Simulation summary

formula, system, functional, remark, result
hydroxylated α-Al2O3(0001) with 15.3 bridging OH/nm², "reaction O-H* + AlBr3 → O-AlBr2* + HBr (first ligand exchange), 1.37 nm² slab cell", ωB97M-V//r2SCAN+rVV10, not checked against measurements, "reaction energy (from the separated reactants to the separated products, at the best site found) -1.93 eV"
pristine GaSb(110) surface, "etch step (*Cl)(*SbH)GaCl2 → the surface without it + GaCl3(g) (GaCl3 leaving; once the site has reacted with 3 HCl), lateral cell area of 1.58 nm²", r2SCAN+rVV10, not checked against measurements, reaction energy (to the separated products) 1.43 eV
surface reaction BF_ads + H_ads → HF_ads + B_ads on Ir(100), -, rev-vdW-DF2, not checked against measurements, reaction energy (each species adsorbed separately) 1.68 eV
Ge(001) 2×1 surface without co-adsorbates, "reaction SbH* → Sb* + H* (decomposition of an adsorbed fragment; the group's H moves to a surface Ge atom that is two bonds from its site) bridging the two atoms of one dimer (Ge and Ge), 2.56 nm² slab cell", HSE06-D3(BJ)//r2SCAN+rVV10, not checked against measurements, reaction energy 0.21 eV
splitting of an AlI adsorbate into aluminum and iodine adatoms on the NiAl(100) face terminated by its aluminum layer, -, RPBE//rev-vdW-DF2, this method puts whole depositions too far uphill, reaction energy (each species adsorbed separately) -0.17 eV
"step Al(N(CH3)3)* → Al* + N(CH3)3* on the (110) face of RuAl, Al/Ru-terminated", -, RPBE//rev-vdW-DF2, this method puts whole depositions too far uphill, reaction energy (each species adsorbed separately) 0.55 eV
H-elimination step cyclo[C(CH3)CH2CH2CH2CH2]* → cyclo[C(CH3)CH2CH2CH2CH]* + H* on an Rh(100) slab, -, optB88-vdW//rev-vdW-DF2, not checked against measurements, reaction energy (each species adsorbed separately) -0.46 eV
organosilicate glass (SiCOH) with CH3/Si = 1 (Si22C22O33H66 model), "reaction Si-O + CH3OH → Si-OCH3 + H-O of one molecule with one Si-O bond, attack at the Si of one SiO3C1 unit, 1.63 Å bond taken as typical, leaving O shared by 2 Si with a bridging angle of 130°", r2SCAN on r2SCAN+rVV10 geometries, the same calculation in r2SCAN+rVV10 missed its lab check on reaction energies; the glass is a bond-switching model, "reaction energy (from the free gas and the empty glass, negative if favourable) 0.37 eV"